First-principles data

Task: estimate the HSE06 ΔSCF on r2SCAN+rVV10 geometries result for a surface Si atom (bonded to Si and 2 Ge, and to O of the adsorbate; 0.1 Å below the adsorbate-free surface's top heavy atom) beside reacted HCOOH (turned into CH3O2 (with H from the slab, on Si)) on Si0.5Ge0.5(100)-(2×1) with the dangling bond of every dimer atom saturated by one H (adsorption density 0.82 nm⁻²) (remark: one random arrangement of the alloy; other products may be lower).
Answer: Si 2p3/2 XPS peak position on a binding-energy scale zeroed at the adsorbate-free surface's vacuum level and calibrated with one measured line 104.84 eV and ΔBE(Si 2p3/2) vs. the substrate peak 0.84 eV

Q: What does r2SCAN ΔSCF on r2SCAN+rVV10 geometries give for a surface Si atom (bonded to 3 Si, and to Cl of the adsorbate; 0.3 Å below the adsorbate-free surface's top heavy atom; one of 2 alike) beside reacted ZrCl4 (split into Cl2Zr (on Si) and 2 × Cl (on Si)) on clean Si(100)-p(2×2) surface with asymmetric dimers (adsorption density 0.85 nm⁻²) (remark: its lab check passed, but had no case like this; other products may be lower)?
A: The Si 2p3/2 XPS peak position on a binding-energy scale zeroed at the adsorbate-free surface's vacuum level and calibrated with one measured line is 105.09 eV, the ΔBE(Si 2p3/2) vs. the substrate peak is 0.84 eV, the initial-state contribution to the Si 2p3/2 core-level shift relative to the substrate peak is 0.66 eV and the final-state contribution to the Si 2p3/2 core-level shift relative to the substrate peak is 0.18 eV.

Q: What does PBEsol ΔSCF on r2SCAN+rVV10 geometries give for a surface Si atom (bonded to O and 3 C; 1.4 Å below the surface's top heavy atom; one of 4 alike) of α-cristobalite SiO2(101) with 2.4 OSiMe3 and 2.4 OH per nm² (remark: its lab check passed, but had no case like this; one of several forms of this termination)?
A: The vacuum-referenced Si 2p3/2 core-level binding energy calibrated against one experimental peak is 105.64 eV and the ΔBE(Si 2p3/2) vs. the substrate peak is -1.95 eV.

Task: estimate the RPBE ΔSCF on r2SCAN+rVV10 geometries result for a surface Si atom (bonded to 3 Co and Si, and to N of the adsorbate; 0.1 Å above the adsorbate-free surface's top heavy atom) beside intact adsorbed Zr(NEtMe)4 on adsorbate-free CoSi2(111) cut to expose an intact Si-Co-Si sandwich layer (adsorption density 0.91 nm⁻²) (remark: its lab check passed, but had no case like this).
Answer: Si 2p3/2 binding energy (referenced to the Fermi level, calibrated to one measured line) 99.47 eV and ΔBE(Si 2p3/2) vs. the substrate peak -0.03 eV

Q: What does PBEsol ΔSCF on r2SCAN+rVV10 geometries give for a Si atom (bonded to 3 H and Si, and to N of the surface) of intact adsorbed Si2H6 on pristine TiN (100) facet (adsorption density 0.86 nm⁻²) (remark: its lab check passed, but had no case like this)?
A: The Si 2p3/2 binding energy (referenced to the Fermi level, calibrated to one measured line) is 101.29 eV.

Task: estimate the r2SCAN ΔSCF on r2SCAN+rVV10 geometries result for a surface Si atom (bonded to Si and 3 Ti, and to C of the adsorbate; 0.1 Å above the adsorbate-free surface's top heavy atom) beside intact adsorbed W(CO)6 on bare, unpassivated (001) surface of the C54 polymorph of TiSi2 (adsorption density 0.64 nm⁻²) (remark: its lab check passed, but had no case like this; the thin slab distorts; the surface is metastable, as it has a lower form; at best metastable, as a reacted form is lower).
Answer: Si 2p3/2 binding energy (referenced to the Fermi level, calibrated to one measured line) 99.34 eV, ΔBE(Si 2p3/2) vs. the substrate peak 0.37 eV, initial-state contribution to the Si 2p3/2 core-level shift relative to the substrate peak 0.36 eV and final-state contribution to the Si 2p3/2 core-level shift relative to the substrate peak 0.01 eV

Task: estimate the RPBE ΔSCF on r2SCAN+rVV10 geometries result for a surface Si atom (bonded to 4 Ni and Si, and to O of the adsorbate; 0.1 Å above the adsorbate-free surface's top heavy atom) beside adsorbed atomic O on clean NiSi(010) (Pnma setting, b the shortest axis) (adsorption density 0.89 nm⁻²) (remark: its lab check passed, but had no case like this; the thin slab distorts; the surface is metastable, as it has a lower form; a bond of the surface opens).
Answer: Si 2p3/2 binding energy (referenced to the Fermi level, calibrated to one measured line) 99.94 eV and ΔBE(Si 2p3/2) vs. the substrate peak 0.26 eV

Task: estimate the PBEsol ΔSCF on r2SCAN+rVV10 geometries result for a Si atom (bonded to H and 3 Cl, and to O of the surface) of intact adsorbed SiHCl3 on OH-terminated amorphous Al2O3 (7.2 OH nm⁻²) (adsorption density 0.90 nm⁻²) (remark: its lab check passed, but had no case like this; one small patch, and a learned potential made the glass; the surface is metastable, as it has a lower form; at best metastable, as a reacted form is lower; a bond of the surface opens).
Answer: Si 2p3/2 XPS peak position on a binding-energy scale zeroed at the adsorbate-free surface's vacuum level and calibrated with one measured line 107.83 eV

Q: What does PBEsol ΔSCF on r2SCAN+rVV10 geometries give for a Si atom (in C6H15NSi; bonded to H and N, and to 3 Co of the surface) of reacted SiH3(NiPr2) (split into C6H15NSi (on Co) and 2 × H (on Co)) on Co(0001) (clean surface) (adsorption density 1.19 nm⁻²) (remark: its lab check passed, but had no case like this; other products may be lower)?
A: The Si 2p3/2 binding energy (referenced to the Fermi level, calibrated to one measured line) is 99.81 eV.

Task: estimate the PBEsol ΔSCF on r2SCAN+rVV10 geometries result for a Si atom (in Cl3Si; bonded to 3 Cl, and to Rh of the surface) of reacted SiCl4 (split into Cl3Si (on Rh) and Cl (on Rh)) on Rh(111) (clean surface) (adsorption density 1.01 nm⁻²) (remark: its lab check passed, but had no case like this; other products may be lower).
Answer: Si 2p3/2 binding energy (referenced to the Fermi level, calibrated to one measured line) 101.38 eV

Task: estimate the r2SCAN ΔSCF on r2SCAN+rVV10 geometries result for a surface Si atom (bonded to 4 N; 1.7 Å below the surface's top heavy atom; one of 6 alike) of (10-10)-oriented β-Si3N4 with surface concentrations of 4.5 × 10¹⁴ NH2/cm² and 4.5 × 10¹⁴ NH/cm² (remark: its lab check passed, but had no case like this).
Answer: vacuum-referenced Si 2p3/2 core-level binding energy calibrated against one experimental peak 105.68 eV, ΔBE(Si 2p3/2) vs. the substrate peak 0.11 eV, initial-state contribution to the Si 2p3/2 core-level shift relative to the substrate peak -0.01 eV and final-state contribution to the Si 2p3/2 core-level shift relative to the substrate peak 0.12 eV